DFT results

## ordered MgS0.25Se0.25Te0.5 [Pm, No. 6], under 1.5 GPa pressure
DFT-PBE results
lattice constant a: 6.014 Å
lattice constant b: 4.315 Å
lattice constant c: 8.713 Å
density: 3.403 g/cm³
mean distance to the nearest neighbour: 2.563 Å

## NbPtSi2 [Pmmm, No. 47]
PET-OMAD-S (machine-learned potential) results
lowest optical phonon at the zone centre (negative if imaginary): 47.37 cm⁻¹

## SSeZr, ultrathin sheet, under an in-plane biaxial strain of +3%
rSCAN results
electron effective mass: 0.61 m_e

## ordered Ge0.5Si0.5O2 [P-3m1, No. 164]
rigid-ion Morse (force field) results
volume: 18.9 Å³/atom

## A15 CoV3, at the lattice parameters of V3Rh
RPBE results
magnetic moment: 0.00 μB/atom

## CoRh [P-6m2, No. 187], +1% (0001) biaxial strain
PET-OMat-S (machine-learned potential) results
energy relative to the unstrained cell: 2.683 meV/atom
mean in-plane stress, positive in tension: 3.287 GPa

## PbZrO2Se [P4/mmm]
DFT-PBE results
calculated band gap: 0.98 eV

## AuCoCuIn [F-43m, No. 216], -1.2% (110) biaxial strain
PET-OMat-S (machine-learned potential) results
volume: 15.0 Å³/atom

## HfO6SnZn2 [R3, No. 146], +1.2% (11-20) biaxial strain
SevenNet-0 (machine-learned potential) results
energy relative to the unstrained cell: 2.653 meV/atom
mean in-plane stress, positive in tension: 2.963 GPa

## ordered CsSn2Cl2.5Br2.5 [Cm, No. 8], ε_[100] = -1.2%, uniaxial
DFT-PBE results
volume: 35.7 Å³/atom

## GeNiPtSi [Pmn2_1, No. 31], ε_[010] = +3%, uniaxial
MACE-MPA-0 (machine-learned potential) results
volume: 14.6 Å³/atom

## CCu2N2 [I4/mmm, No. 139], -2.25% (100) biaxial strain
vdW-DF-cx results
calculated band gap: 0.38 eV

## Nb3Si4Zr [Pm, No. 6], under 2 GPa pressure
DFT (r2SCAN) results
volume: 15.7 Å³/atom

## MoN2Ta [P-6m2, No. 187]
DFT-PBEsol results
formation energy: -0.73 eV/atom

## GaBP2 [P3m1], -1% biaxial strain in the (0001) plane
PW91 results
remark: without LO-TO splitting
highest zone-center phonon: 697 cm-1

## GaSb3Se4Te2, ultrathin sheet, under an in-plane biaxial strain of +1.5%
DFT-PBE results
remark: doubtful
electron affinity: 4.60 eV

## C2CrTi [R-3m, No. 166], +1.6% (0001) biaxial strain
DFT-PBEsol results
lattice constant a: 2.977 Å
lattice constant c: 14.28 Å
density: 5.630 g/cm³
mean distance to the nearest neighbour: 2.073 Å
shortest distance from Ti to its first shell of neighbours: 2.128 Å
longest distance from Ti to its first shell of neighbours: 2.128 Å

## Al2NP [P3m1], +2% biaxial strain in the (11-20) plane
DFT-PBE results
volume: 15.6 Å³/atom

## InO3Sc [R-3, No. 148]
DFT-PBEsol results
bulk modulus: 177 GPa

## MoSSe, ultrathin sheet
DFT-PBEsol results
mean in-plane Young's modulus of the sheet: 124.5 N/m

## ZnSnN2 (zinc tin nitride) [R3m, No. 160]
DFT-PBEsol results
volume: 13.5 Å³/atom

## ordered CdS0.8Se0.2 [R3m, No. 160]
DFT-PBE results
formation energy: -0.65 eV/atom

## ordered In0.5Al0.5N [P3m1, No. 156]
PBE+D3(BJ) results
volume: 13.0 Å³/atom

## ordered InGa0.5Al0.5Se3 [P-6m2, No. 187]
PBE+D3(BJ)-ATM results
shear modulus (Hill average): 19.12 GPa
Young's modulus (Hill average): 51.98 GPa
elastic constant C11: 83.73 GPa
elastic constant C12: 66.90 GPa
elastic constant C13: 34.16 GPa
elastic constant C33: 117.3 GPa